DFT results

* Al(Me-amd)Cl2 adsorbate on Al-terminated Ni2Al3(10-11), Me-amd: N,N'-dimethylacetamidinate: rev-vdW-DF2 C-C bond length within the adsorbate 1.53 Å, longest Al-Cl bond length within the adsorbate 2.34 Å
* Al(Me-amd)(CH3) adsorbate on Al-terminated NiAl(100), Me-amd: N,N'-dimethylacetamidinate: rev-vdW-DF2 C-C bond length within the adsorbate 1.52 Å